Simulation summary

P6Si7Zn3 (P-42m)
functional: LAK
formation energy from the elements: -0.30 eV atom⁻¹

O6TiW2 (P42/mnm)
functional: r2SCAN+U
formation energy from the elements: -2.41 eV atom⁻¹

P3Re2RuZn2 (Pm)
functional: r2SCAN+rVV10
magnetic moment per atom: 0.00 μB/atom

ClCsO6Ru (R-3m)
functional: r2SCAN
mean atomic volume: 19.6 A^3/atom

CCo3Ga (Pm-3m)
functional: r2SCAN
ρ_calc: 8.29 g/cm3
energy relative to competing phases: 101 meV/atom
E_coh: 4.90 eV atom⁻¹
density of states at the Fermi energy: 0.36 per eV per atom

Sc2HfN (P63/mmc)
functional: r2SCAN
formation energy from the elements: -1.05 eV atom⁻¹

FeO6Sc3 (R-3)
functional: r2SCAN+U
ρ_calc: 4.13 g/cm3
energy relative to competing phases: 16 meV/atom

Ga6PdRu5 (Immm), (123) surface
functional: r2SCAN
γ_surf: 1.83 J/m2

CoNi3Sn4 (P-3m1)
functional: r2SCAN
formation energy from the elements: -0.11 eV atom⁻¹

HfVZn2 (R3m)
functional: r2SCAN
mean atomic volume: 15.6 A^3/atom

Li20N9Ni6 (P-62m)
functional: r2SCAN
mean atomic volume: 10.9 A^3/atom

Co8Ni5 (R-3m)
functional: r2SCAN
ρ_calc: 8.99 g/cm3
energy relative to competing phases: 48 meV/atom
E_coh: 4.67 eV atom⁻¹
density of states at the Fermi energy: 0.56 per eV per atom